Calculated properties

cubic YRhTe [F-43m, cubic] by r²SCAN -> E_f -1.25 eV/atom